DFT results

brannerite-type ZnV2O6 [C2/m] by r2SCAN+U -> net magnetic moment μ 0.00 μ_B/atom
Ra3Ru2O7 [I4/mmm] by r²SCAN (remark: the magnetic order is undecided) -> net magnetic moment μ 0.36 μ_B/atom
Sb4Te2S [R-3m, #166] by r2SCAN+rVV10 -> net magnetic moment μ 0.00 μ_B/atom
AlB2-type zirconium diboride [P6/mmm, #191] by GGA-PBEsol -> net magnetic moment μ 0.00 μ_B/atom
MgHg2Te3 [Cc] by r2SCANh -> net magnetic moment μ 0.00 μ_B/atom
Ag8Cd4ZrSi3S16 [I-4m2, #119] by r2SCANh -> net magnetic moment μ 0.00 μ_B/atom
Cu4ZrTe4 [I-42m, #121] by optB86b-vdW -> net magnetic moment μ 0.00 μ_B/atom
Lu2ScNi9 [R3m, #160] by r²SCAN -> net magnetic moment μ 0.17 μ_B/atom
NbReSi [P-62m, #189] by r²SCAN -> net magnetic moment μ 0.00 μ_B/atom
Sr2CoWO6 [C2/m] by r2SCAN+U -> net magnetic moment μ 0.00 μ_B/atom
ilmenite-type zinc metastannate [R-3, #148] by r2SCAN+rVV10 -> net magnetic moment μ 0.00 μ_B/atom
SbSe [P-3m1, #164] by r2SCAN+rVV10 -> net magnetic moment μ 0.00 μ_B/atom
Y2O2(O2) [C2/m] by HSE -> net magnetic moment μ 0.00 μ_B/atom
ScNi2Al [Fm-3m] by r²SCAN -> net magnetic moment μ 0.00 μ_B/atom
Sc2In [P63/mmc, #194] by r²SCAN (remark: the magnetic order is undecided) -> net magnetic moment μ 0.31 μ_B/atom
pyrochlore neodymium zirconate by r²SCAN (remark: 4f moments left out) -> net magnetic moment μ 0.00 μ_B/atom
GdPt2In5Sn2 [I4/mmm, #139] by r²SCAN -> net magnetic moment μ 0.00 μ_B/atom
Ta2Al2C [P-3m1, #164] by r²SCAN -> net magnetic moment μ 0.00 μ_B/atom
Hf2AlSi2 [Immm] by r2SCAN+rVV10 -> net magnetic moment μ 0.00 μ_B/atom
BaCaVO(PO4)2 [P21/c] by r2SCAN+U (remark: the magnetic order is undecided) -> net magnetic moment μ 0.07 μ_B/atom
Li3Cu4Si2 [P-3m1] by r²SCAN -> net magnetic moment μ 0.00 μ_B/atom
KPtSb2 [Cmcm, #63] by r2SCAN+rVV10 -> net magnetic moment μ 0.00 μ_B/atom
LiSnTe2 [C2/c, #15] by r2SCAN+rVV10 -> net magnetic moment μ 0.00 μ_B/atom
K2PtAs2 [Cmcm, #63] by r²SCAN -> net magnetic moment μ 0.00 μ_B/atom